First-principles data

Calculations on In3ScN4 (space group P3m1) with SevenNet-0 (machine-learned potential) yield a lowest optical phonon at the zone centre (negative if imaginary) of 61.51 cm⁻¹.
Calculations on KYF4 (space group R-3m) (+4.5% shear strain between [0001] and [1-100]) with SevenNet-0 (machine-learned potential) yield a lowest optical phonon at the zone centre (negative if imaginary) of 81.65 cm⁻¹.
Calculations on TiAl (space group P-6m2) with r2SCAN yield a lowest optical phonon at the zone centre (negative if imaginary) of 187.4 cm⁻¹.
With PBE, we obtain for Si (space group C2/m) (+0.8% biaxial strain in the (001) plane) a lowest optical phonon at the zone centre (negative if imaginary) of 91.68 cm⁻¹.
With MACE-MPA-0 (machine-learned potential), we obtain for HfCo6Ge4Si2 (space group P-6m2) a lowest optical phonon at the zone centre (negative if imaginary) of -45.63 cm⁻¹.
Calculations on Mg2CdCaS4 (space group Cm) with PET-MAD-S 1.6 (machine-learned potential) yield a lowest optical phonon at the zone centre (negative if imaginary) of 57.98 cm⁻¹.
Calculations on Cs2FCl (space group P4/mbm) (on the lattice of Cs2FBr) with SevenNet-0 (machine-learned potential) yield a lowest optical phonon at the zone centre (negative if imaginary) of -51.96 cm⁻¹.
Calculations on CsNaTe (space group P4/nmm) with PBE yield a lowest optical phonon at the zone centre (negative if imaginary) of 43.63 cm⁻¹, a mean electronic relative permittivity of 4.325, a long-wavelength refractive index (mean over directions) of 2.080 and a birefringence (extraordinary less ordinary index) of -0.039.
Calculations on delta-TiH2 (space group Fm-3m) with LDA yield a lowest optical phonon at the zone centre (negative if imaginary) of 1191 cm⁻¹.
With bond-order (force field), we obtain for CdZnTe2 (space group P3m1) (-0.75% biaxial strain in the (0001) plane) a lowest optical phonon at the zone centre (negative if imaginary) of 61.91 cm⁻¹.
With PBEsol, we obtain for GaAlSb2 (space group R3m) (+1% biaxial strain in the (0001) plane) a lowest optical phonon at the zone centre (negative if imaginary) of 43.82 cm⁻¹.
With PET-OMat-S (machine-learned potential), we obtain for MgZn3O4 (space group Pmm2) a lowest optical phonon at the zone centre (negative if imaginary) of 95.92 cm⁻¹.
Calculations on InGaNAs (space group R3m) with PET-OMat-S (machine-learned potential) yield a lowest optical phonon at the zone centre (negative if imaginary) of 31.41 cm⁻¹.
Calculations on WMoTe4 (space group Pmmn) (-0.75% uniaxial strain along [001]) with rVV10 yield a lowest optical phonon at the zone centre (negative if imaginary) of 21.81 cm⁻¹.
Calculations on Mg2CdZnO4 (space group P4mm) with SevenNet-l3i5 (machine-learned potential) yield a lowest optical phonon at the zone centre (negative if imaginary) of 83.26 cm⁻¹.
Calculations on TiNbCAs (space group R3m) with PET-OMat-S (machine-learned potential) yield a lowest optical phonon at the zone centre (negative if imaginary) of 161.8 cm⁻¹.
With Tersoff (force field), we obtain for GeSi3 (space group Imm2) (+1.5% biaxial strain in the (010) plane) a lowest optical phonon at the zone centre (negative if imaginary) of 129.5 cm⁻¹.
Calculations on BaSrTiSnO6 (space group Pmmm) with rigid-ion Morse (force field) yield a lowest optical phonon at the zone centre (negative if imaginary) of 102.3 cm⁻¹.
Calculations on Mg3ZnTe4 (space group Pm-3m) with PET-OMat-S (machine-learned potential) yield a lowest optical phonon at the zone centre (negative if imaginary) of -47.28 cm⁻¹.
Calculations on SrZnO2 (space group P4/mmm) with PBEsol yield a lowest optical phonon at the zone centre (negative if imaginary) of -246.6 cm⁻¹.
Calculations on ZnSiN2 (space group R3m) with PET-OMAD-S+D3(BJ) (machine-learned potential) yield a lowest optical phonon at the zone centre (negative if imaginary) of 178.7 cm⁻¹.
With SevenNet-0 (machine-learned potential), we obtain for HgBa2Ca2Zn3O8 (space group P4/mmm) a lowest optical phonon at the zone centre (negative if imaginary) of -50.31 cm⁻¹.
Calculations on CdCuO2 (space group P4/mmm) with MACE-MPA-0 (machine-learned potential) yield a lowest optical phonon at the zone centre (negative if imaginary) of -141.8 cm⁻¹.
Calculations on MgTiO3 (space group R3m) with rigid-ion Morse (force field) yield a lowest optical phonon at the zone centre (negative if imaginary) of 95.67 cm⁻¹.